DFT results

In the lab, ScCuO2 (phase not stated) shows an optical gap of 3.3 eV. Calculations on 2H-ScCuO2 (P63/mmc) with DFT-LDA yield a theoretical electronic band gap of 2.3 eV. Calculations on La2TaNbO8 (Cm) with evGW0@r2SCAN yield a theoretical electronic band gap of 4.9 eV. Calculations on LiCuGa2Se4 (#121) (in the unit cell of LiCuAl2Se4) with WC yield a theoretical electronic band gap of 0.5 eV. With HSEsol, we obtain for ordered Zr0.5Ti0.5Te2 (#10) (strained +1.8% in shear between [010] and [100]) a theoretical electronic band gap of 0.0 eV.